With PET-OMat-S (machine-learned potential), we obtain for LN-type ZnSnO3 a volume of 11.8 Å³/atom. Calculations on Mg3SSe2 (Imm2) with DFT-PBEsol yield a volume of 24.9 Å³/atom.